Calculated properties

r²SCAN run on brannerite-type MgV2O6 in C2/m finished: electron occupation of the 3d subshell per vanadium atom = 2.9, occupied V 3d band centre relative to the VBM = -3.22 eV, electron occupation of the 2p subshell per oxygen atom = 4.8, occupied O 2p band centre relative to the VBM = -2.23 eV
r²SCAN+U run on trigonal RbTlPuF₆ in P3̄1c, trigonal finished: electron occupation of the 4p subshell per rubidium atom = 6.0, occupied Rb 4p band centre relative to the VBM = -8.68 eV, electron occupation of the 6s subshell per thallium atom = 1.9, occupied Tl 6s band centre relative to the VBM = -2.32 eV, electron occupation of the 6p subshell per thallium atom = 0.3, occupied Tl 6p band centre relative to the VBM = -3.54 eV
r²SCAN run on orthorhombic CrNi₅Al₆ in Cmmm, orthorhombic finished: electron occupation of the 3d subshell per chromium atom = 5.2, band center ε_3d − EF of occupied Cr states = -2.54 eV, electron occupation of the 3d subshell per nickel atom = 9.0, band center ε_3d − EF of occupied Ni states = -2.48 eV, electron occupation of the 3p subshell per aluminum atom = 2.4, band center ε_3p − EF of occupied Al states = -4.51 eV
r²SCAN+rVV10 run on C8H6O2 in P21/c finished: electron occupation of the 2p subshell per carbon atom = 2.7, occupied C 2p band centre relative to the VBM = -4.84 eV, electron occupation of the 1s subshell per hydrogen atom = 0.7, occupied H 1s band centre relative to the VBM = -5.73 eV, electron occupation of the 2p subshell per oxygen atom = 4.6, occupied O 2p band centre relative to the VBM = -3.26 eV
r²SCAN+rVV10 run on orthorhombic Rb₂TiSeS₂ in Cmcm, orthorhombic finished: electron occupation of the 4p subshell per rubidium atom = 6.0, occupied Rb 4p band centre relative to the VBM = -10.55 eV, electron occupation of the 3d subshell per titanium atom = 2.6, electron occupation of the 4p subshell per selenium atom = 4.9, occupied Se 4p band centre relative to the VBM = -1.32 eV, electron occupation of the 3p subshell per sulfur atom = 4.9
r²SCAN run on tetragonal Hf₂ZnSb₃ in P4̄m2, tetragonal finished: electron occupation of the 5p subshell per antimony atom = 3.6, band center ε_5p − EF of occupied Sb states = -2.93 eV
r²SCAN run on primitive tetragonal LuRh₄B₄ finished: electron occupation of the 2p subshell per boron atom = 2.4, band center ε_2p − EF of occupied B states = -4.89 eV
r²SCAN+rVV10 run on monoclinic CaLa₃Y₂Te₆ in C2/m, monoclinic finished: electron occupation of the 5d subshell per lanthanum atom = 2.3, electron occupation of the 4f subshell per lanthanum atom = 0.2, band center ε_4f − EF of occupied La states = -2.06 eV, electron occupation of the 4d subshell per yttrium atom = 2.2, electron occupation of the 5s subshell per tellurium atom = 1.6, band center ε_5s − EF of occupied Te states = -12.49 eV
r²SCAN run on tetragonal Zr₃MnRu₄ in P4/mmm, tetragonal finished: electron occupation of the 4d subshell per zirconium atom = 2.9, band center ε_4d − EF of occupied Zr states = -2.66 eV, electron occupation of the 3d subshell per manganese atom = 5.4, band center ε_3d − EF of occupied Mn states = -2.77 eV, electron occupation of the 4d subshell per ruthenium atom = 7.4, band center ε_4d − EF of occupied Ru states = -2.35 eV
r²SCAN run on orthorhombic YSc₂Rh in Immm, orthorhombic finished: electron occupation of the 4d subshell per yttrium atom = 2.1, band center ε_4d − EF of occupied Y states = -1.71 eV, electron occupation of the 3d subshell per scandium atom = 1.8, band center ε_3d − EF of occupied Sc states = -1.33 eV, electron occupation of the 4d subshell per rhodium atom = 8.4, band center ε_4d − EF of occupied Rh states = -2.77 eV
r²SCAN+rVV10 run on PtGa2I4Br4 in C2/m finished: electron occupation of the 5d subshell per platinum atom = 8.9, occupied Pt 5d band centre relative to the VBM = -1.81 eV, electron occupation of the 4s subshell per gallium atom = 1.0, occupied Ga 4s band centre relative to the VBM = -7.39 eV, electron occupation of the 4p subshell per gallium atom = 1.7, electron occupation of the 5p subshell per iodine atom = 5.0
r²SCAN+rVV10 run on monoclinic Tl₃NpSn₂S₆ in C2/m, monoclinic finished: electron occupation of the 5s subshell per tin atom = 1.7, band center ε_5s − EF of occupied Sn states = -5.47 eV, electron occupation of the 5p subshell per tin atom = 1.7, electron occupation of the 3p subshell per sulfur atom = 4.5, band center ε_3p − EF of occupied S states = -2.89 eV
r²SCAN run on rhombohedral PrCo₁₂B₆ in R3̄m, rhombohedral finished: electron occupation of the 5d subshell per praseodymium atom = 2.2, band center ε_5d − EF of occupied Pr states = -2.99 eV, electron occupation of the 3d subshell per cobalt atom = 7.8, band center ε_3d − EF of occupied Co states = -2.30 eV, electron occupation of the 2p subshell per boron atom = 2.7, band center ε_2p − EF of occupied B states = -4.33 eV
r²SCAN run on Sc8C4N in R-3m finished: electron occupation of the 3d subshell per scandium atom = 1.7, band center ε_3d − EF of occupied Sc states = -2.07 eV, electron occupation of the 2p subshell per carbon atom = 3.5, band center ε_2p − EF of occupied C states = -2.11 eV, electron occupation of the 2p subshell per nitrogen atom = 4.3, band center ε_2p − EF of occupied N states = -3.12 eV
r²SCAN run on alpha-Li₂ZnGeS₄ finished: electron occupation of the 3d subshell per zinc atom = 10, occupied Zn 3d band centre relative to the VBM = -5.69 eV, electron occupation of the 4s subshell per germanium atom = 1.2, occupied Ge 4s band centre relative to the VBM = -9.71 eV, electron occupation of the 4p subshell per germanium atom = 2.2, electron occupation of the 3p subshell per sulfur atom = 4.9
r²SCAN+rVV10 run on monoclinic BaYCuTe₃ in P2₁/m, monoclinic finished: electron occupation of the 5p subshell per barium atom = 6.0, occupied Ba 5p band centre relative to the VBM = -13.76 eV, electron occupation of the 4d subshell per yttrium atom = 1.9, electron occupation of the 3d subshell per copper atom = 9.9, occupied Cu 3d band centre relative to the VBM = -2.17 eV, electron occupation of the 5s subshell per tellurium atom = 1.8